Calculated properties

r2SCAN+rVV10 predicts that AlN:Ca,Zr (8.33 and 8.33 cat%, respectively), layered hexagonal structure with the layers fixed flat (εxx = εyy = -1% referred to the wurtzite phase's (0001) plane, one SQS realization, Al40Ca4Zr4N48) (remark: not checked against measurements) has a total energy difference with respect to the wurtzite-phase film of 432.9 meV per formula unit.
r2SCAN+rVV10 gives layered hexagonal (held flat) ZnO with Be on 25% of the cation sites (clamped to the wurtzite phase's (0001) plane at -2% biaxial strain, one quasi-random Zn36Be12O48 cell) (remark: not checked against measurements) a total energy difference with respect to the wurtzite-phase film of 292.0 meV per formula unit.